monoclinic Sc2FeCoRh2 (C2/m, #12) by PET-OMat-S (machine-learned potential) -> enthalpy of mixing ΔH_mix from the Imma end members ScFeRh and ScCoRh -11.28 meV per atom